DFT results

Ba₃RbS₄ in No. 221 | r2SCAN meta-GGA | net moment 0.1 μB per atom
Ti2ReC in I4mm | r2SCAN meta-GGA | net moment 0.0 μB per atom